tetragonal Ca1 Ge2 N4 Zn1 [#82], absolute temperature 300 K; r²SCAN; phonon frequency at 50% of cumulative κ_lat (grain size 100 nm): 86 cm-1; phonon frequency at 90% of cumulative κ_lat (grain size 100 nm): 220 cm-1
hexagonal sodium diselenide [#194], absolute temperature 300 K; r²SCAN+rVV10; phonon frequency at 50% of cumulative κ_lat (grain size 100 nm): 50 cm-1; phonon frequency at 90% of cumulative κ_lat (grain size 100 nm): 88 cm-1